DFT results

formula; space group; case; functional; remark; result
La3O3Se; R-3; gap: HSE06; Meep, on r2SCAN+rVV10 with the gap of HSE06; -; "mask-induced best-focus difference between two pitches 11.5 nm; image contrast of the mask's dense lines 100 %"
La2Ru2Si2C; C2/m; gap: HSE06; Meep, on PBEsol; -; "mask-induced best-focus difference between two pitches 6.9 nm; image contrast of the mask's dense lines 95.0 %"
La2InN; Cmcm; gap: HSE06; Meep, on r2SCAN; -; "mask-induced best-focus difference between two pitches 9.8 nm; image contrast of the mask's dense lines 95.0 %"
TaCuSi; Pnma; gap: HSE06; Meep, on r2SCAN; -; "mask-induced best-focus difference between two pitches 5.4 nm; image contrast of the mask's dense lines 95.3 %"
V12CrSi3; Pmmm; gap: HSE06; an index that was given by hand; with an index that was given by hand; "mask-induced best-focus difference between two pitches 10.1 nm; thickness for OD 3 at 193 nm 46 nm; image contrast of the mask's dense lines 92.5 %; optical constant n of the film at a wavelength of 193 nm 1.39; imaginary refractive index k of the film at 193 nm 2.39"
In7Pb2; P-31m; gap: HSE06; Meep, on r2SCAN; -; "mask-induced best-focus difference between two pitches 21.1 nm; image contrast of the mask's dense lines 95.9 %"
Y6N5; C2/m; gap: HSE06; an index that was given by hand; with an index that was given by hand; "mask-induced best-focus difference between two pitches 10.9 nm; thickness for OD 3 at 193 nm 86 nm; image contrast of the mask's dense lines 100 %; optical constant n of the film at a wavelength of 193 nm 3.80"
Bi6NbO12; R-3; gap: HSE06; Meep, on r2SCAN; -; "mask-induced best-focus difference between two pitches 7.1 nm; image contrast of the mask's dense lines 99.6 %"
Mg3RhSn; Cmcm; gap: HSE06; an index that was given by hand; with an index that was given by hand; "mask-induced best-focus difference between two pitches 16.8 nm; thickness for OD 3 at 193 nm 67 nm; image contrast of the mask's dense lines 94.0 %; optical constant n of the film at a wavelength of 193 nm 0.75; imaginary refractive index k of the film at 193 nm 1.72"
PbHoCuSe3; Pnma; gap: HSE06; Meep, on r2SCAN+rVV10 with the gap of HSE06; -; "mask-induced best-focus difference between two pitches 7.7 nm; image contrast of the mask's dense lines 93.8 %"
YZrN2; R-3m; gap: HSE06; an index that was given by hand; with an index that was given by hand; "mask-induced best-focus difference between two pitches 6.2 nm; thickness for OD 3 at 193 nm 86 nm; image contrast of the mask's dense lines 98.8 %; optical constant n of the film at a wavelength of 193 nm 1.66"
Nd5Co2O12; C2/m; gap: HSE06; Meep, on r2SCAN; -; "mask-induced best-focus difference between two pitches 15.7 nm; image contrast of the mask's dense lines 99.9 %"
Sc2Rh5ZnB2; P4/mbm; gap: HSE06; Meep, on r2SCAN+rVV10; -; "mask-induced best-focus difference between two pitches 8.5 nm; image contrast of the mask's dense lines 93.8 %"
ScPtIn; P-62m; gap: HSE06; Meep, on r2SCAN; -; "mask-induced best-focus difference between two pitches 10.4 nm; image contrast of the mask's dense lines 93.2 %"
Ca3Be2Ge4; C2/m; gap: HSE06; Meep, on r2SCAN; -; "mask-induced best-focus difference between two pitches 9.4 nm; image contrast of the mask's dense lines 93.4 %"
BaPd2As2; I4/mmm; gap: HSE06; an index that was given by hand; with an index that was given by hand; "mask-induced best-focus difference between two pitches 10.5 nm; thickness for OD 3 at 193 nm 65 nm; image contrast of the mask's dense lines 94.8 %; optical constant n of the film at a wavelength of 193 nm 1.26; imaginary refractive index k of the film at 193 nm 1.70"